DFT results

According to r2SCAN+rVV10, In6Se3S2 [R-3m] (300 K) (remark: metallic, and in good metals electrons carry most of the heat; the lattice part leaves out scattering by electrons, so may be too high) has a phononic part of the thermal conductivity for heat flow along the crystallographic a axis of 0.80 W m⁻¹ K⁻¹, a κL,b of 0.80 W m⁻¹ K⁻¹ and a phonon thermal conductivity parallel to c of 0.41 W m⁻¹ K⁻¹.
According to HSE06 + spin-orbit coupling, negative charge carriers (e⁻) in K4BeAs2 [R-3m] has a (S²σ/τ)_max at T = 300 K of 2.2 ×10¹⁰ W/(m K² s), a (S²σ/τ)_max at T = 600 K of 6.0 ×10¹⁰ W/(m K² s) and a (S²σ/τ)_max at T = 900 K of 11 ×10¹⁰ W/(m K² s).
At the r2SCAN + spin-orbit coupling level, Zn3InGaO6 [R3m] shows an undoped conductivity σ divided by scattering time τ at 900 K of 0.00056 ×10¹⁸ per Ω m s.
At the r²SCAN level, Zr3O3N2 [Cm] (remark: signs depend on the cell's orientation) shows a second-order NLO tensor element d13 of -5.93 pm/V, a second-order NLO tensor element d12 of 3.98 pm/V, a second-order NLO tensor element d32 of 3.28 pm/V, a second-order NLO tensor element d11 of 3.13 pm/V, a second-order NLO tensor element d33 of -2.61 pm/V and a second-order NLO tensor element d31 of -0.51 pm/V.
According to r2SCAN+U, CaFe2O4-type CaCo2O4 has an average energy of the polar longitudinal-optic modes of 69 meV.
According to r²SCAN, Sc2Si3 [Fdd2] has an average Sc vibrational frequency ωav of 217 1/cm and an average Si vibrational frequency ωav of 261 1/cm.
According to HSE, Pt 4f7/2 in PtSeS [P3m1] has a binding energy relative to the valence band maximum of 72.18 eV.
According to r2SCAN+rVV10, AgRh2F12 [P-1] has an atomic volume of 13.1 Å³/atom.
According to r²SCAN, Ca(OH)Cl (calcium hydroxychloride) [P63mc] (remark: signs depend on the cell's orientation) has an ionic Pockels coefficient r33 of -2.55 pm/V, an ionic Pockels coefficient r51 of -0.12 pm/V and an ionic Pockels coefficient r13 of 0.22 pm/V.
At the r2SCAN+U+rVV10 level, Mn5CrO12 [C2/m] (300 K) shows a median speed of heat-carrying phonons along the lowest-κ direction of 1.8 km/s and a median lifetime of the phonons responsible for heat conduction along the hardest heat-flow direction of 26 ps.
According to r2SCAN + spin-orbit coupling, monoclinic nickel diphosphide [C2/c] (remark: The undoped crystal's own electrons and holes change the coefficient by 10 μV/K or more up to 10¹⁹ per cm³ at 600 K and up to 10²⁰ at 900 K, and the second set's often at heavier doping and lower temperature too. Those values, of which some even have their sign reversed, hang on the gap, and on giving electrons and holes the same relaxation time. r2SCAN usually makes a gap too narrow) has a thermoelectric power of the undoped crystal along its least conducting principal axis at 300 K of -603 μV/K, a thermoelectric power of the undoped crystal along its least conducting principal axis at 600 K of -258 μV/K and a thermoelectric power of the undoped crystal along its least conducting principal axis at 900 K of -210 μV/K.
According to r²SCAN, LiScP2O7 (lithium scandium pyrophosphate) [P21] (600 K) has a cutoff frequency for 50% of the phonon heat transport of 57 1/cm and a cutoff frequency for 90% of the phonon heat transport of 260 1/cm.
At the r²SCAN level, olivine Mn2GeS4 shows a hull distance of 0.0 meV/atom, a cohesive energy of the solid of 3.98 eV/atom and a mass density of 3.64 g/cm^3. In experiments on it, the density is 3.56 g/cm³ (olivine, pycnometry).
At the r2SCAN and HSE06 level, Zn3MnS4 [P3m1] (remark: signs depend on the cell's orientation) shows a piezoelectric strain tensor component d15 of 4.9 pC/N, a piezoelectric strain tensor component d22 of -0.3 pC/N, a piezoelectric strain tensor component d31 of 1.4 pC/N and a piezoelectric strain tensor component d33 of -2.2 pC/N.
At the r²SCAN level, luzonite (Cu3AsS4) shows a ⟨ωph⟩ of 198 1/cm, a θD (from mean phonon frequency) of 379 K, a largest phonon band gap of 68 1/cm, a phonon zero-point energy EZP of 36.7 meV/atom and a mass-specific isochoric heat capacity at 298 K of 0.463 J/g·K.
According to r²SCAN, Zr5Ge4 [P41212] (300 K) has a third- to second-order force ratio F3/F2 in percent at classical thermal displacements of 13, a % of heat-carrying phonon scattering from 4ph processes of 4 and a percent of lattice heat conduction due to interband phonon tunneling of 7.
At the r²SCAN level, LaMoO5 [P21/c] shows an O–O nearest-neighbor distance of 1.49 Å, a closest Mo–O contact distance of 1.74 Å and a closest La–O contact distance of 2.36 Å.
According to r²SCAN, gallogermanate bromide sodalite (Na4Ga3Ge3O12Br) (600 K) has a κ_lat of 1.7 W m⁻¹ K⁻¹, a κ_lat without phonon-isotope scattering of 1.7 W m⁻¹ K⁻¹, a lattice thermal conductivity of a polycrystal with 100 nm grains of 1.4 W m⁻¹ K⁻¹, a lattice component of thermal diffusivity of 0.76 mm²/s, an isochoric volumetric heat capacity of 2.27 MJ/(m³ K) and a heat-capacity-weighted anharmonic phonon linewidth as a percentage of frequency of 5.7.
According to r2SCAN+U, Ba3Fe2TeO9 [P63mc] has a phonon free energy Fph(50 K) of 57 meV/atom, a phonon free energy Fph(100 K) of 54 meV/atom, a phonon free energy Fph(200 K) of 43 meV/atom, a phonon free energy Fph(298 K) of 22 meV/atom, a phonon free energy Fph(600 K) of -77 meV/atom and a phonon free energy Fph(1000 K) of -266 meV/atom.
At the r2SCAN+U level, Ba2Mn2O5 [Pbam] (300 K) shows a cutoff frequency for 50% of the phonon heat transport of 63 1/cm and a cutoff frequency for 90% of the phonon heat transport of 230 1/cm.
According to HSE06 + spin-orbit coupling, holes in Li2O2 (lithium peroxide) [C2/m] has a Seebeck coefficient (1e+18 cm⁻³ doping, 300 K) of 679 μV/K, a Seebeck coefficient (1e+19 cm⁻³ doping, 300 K) of 481 μV/K, a Seebeck coefficient (1e+20 cm⁻³ doping, 300 K) of 287 μV/K and a Seebeck coefficient (1e+21 cm⁻³ doping, 300 K) of 130 μV/K.
According to r²SCAN, KH2PO2 (potassium hypophosphite) [C2/c] has an RMS atomic displacement (P, a axis, 298 K) of 0.158 Å, a b-axis RMS displacement of P at 298 K of 0.158 Å, a u_rms,∥c(P, 298 K) of 0.150 Å, an RMS atomic displacement (O, a axis, 298 K) of 0.150 Å, a b-axis RMS displacement of O at 298 K of 0.193 Å and a u_rms,∥c(O, 298 K) of 0.165 Å.
At the r2SCAN + spin-orbit coupling level, Mg2HgTe3 [Cc] shows an undoped conductivity σ divided by scattering time τ at 900 K of 0.00041 ×10¹⁸ per Ω m s.
At the r²SCAN level, Ge7Si9 [Pm] shows an elastic modulus c44 of 48.3 GPa, an elastic modulus c55 of 76.6 GPa, an elastic modulus c66 of 76.5 GPa, an elastic modulus c15 of 0.0 GPa, an elastic modulus c25 of 0.0 GPa and an elastic modulus c35 of 0.0 GPa.